First-principles data

We ran DFT (r2SCAN) on CsIr₂As₂ [I4/mmm, No. 139] and found that its number of 4p electrons per arsenic atom in filled states is 3.6 and its mean energy of the filled arsenic 4p states measured from the Fermi level is -4.70 eV.

When Hf₂Pd₄In₃ [P3̄m1, No. 164] is calculated with DFT (r2SCAN), the R(450 nm) is 43 %, the R(550 nm) is 45 %, the R(633 nm) is 46 % and the R(650 nm) is 47 %.

When Mg₅AuIn₄ [P4/mmm, No. 123] is calculated with DFT (r2SCAN), the ħω_p (intraband, unscreened) is 8.63 eV, the lowest bare plasma energy over all polarisations is 7.36 eV, the lowest plasmon energy is 11.18 eV, the −ε1/ε2 at 633 nm is 1.9, the solar absorptance αs (opaque) is 15 % and the visible light transmittance of a 10 nm film is 20 %.

When CaLa₃In₂ [Pmma, No. 51] is calculated with DFT (r2SCAN), the magnetic moment per atom is 0.16 μ_B/atom.

When K₂Li₂HfSe₄ [C2/m, No. 12] is calculated with hybrid DFT (HSE06), the calculated band gap is 1.87 eV.

When Mg4RhGe [C2/c] is calculated with DFT (r2SCAN), the ρλ along the worst axis is 27.6 ×10⁻¹⁶ Ω m².

We ran DFT (r2SCAN) on Ni3Tl2S2 [R-3m] and found that its average interband ε₂ between 800 and 2500 nm is 23.

We ran r2SCAN+U on Sr₂Pb₂CuFeO₆ [Pnc2, No. 30] and found that its C44 is 39.1 GPa, its C55 is 17.9 GPa and its C66 is 28.4 GPa.